First-principles data

According to r2SCAN meta-GGA, V2IrC [No. 194] has a density of 11.16 g/cm³, an energy above the convex hull of competing phases of 10 meV/atom, a cohesive energy of 6.64 eV per atom and a density of states at the Fermi level of 0.62 per eV per atom.
According to r2SCAN+U, monoclinic Ni3(AsO4)2 has a highest magnetic moment on any atom of 1.71 μB, a μ0M of 0.00 T and a magnetic energy difference ΔE = E_other − EFM (lowest-energy other order) of -8 meV per magnetic atom.
At the DFT (PBEsol) level, LiPtAl2 [No. 225] shows a shear modulus of 67 GPa and an elastic modulus (E) of 173 GPa.
At the r2SCAN meta-GGA level, Mn2InSn [No. 107] shows a magnetic moment per atom of 0.00 μB/atom.
At the the RPA on the bulk modulus (on r2SCAN's orbitals) level, Sc5CS4 [No. 87] shows a random phase approximation (RPA) bulk modulus B of 106.9 GPa.
At the r2SCAN meta-GGA level, Fe2Co2Ge [No. 166] shows a formation energy from the elements of -0.17 eV per atom.
At the r2SCAN+rVV10 level, Ho4AlSe2(012) [No. 63] shows an electron work function of 3.72 eV.
According to rev-vdW-DF2, Bi2Ge3Se6 [No. 160] has a density of 6.49 g/cm³, an energy above the convex hull of competing phases of 46 meV/atom and a density of states at the Fermi level of 0.19 per eV per atom.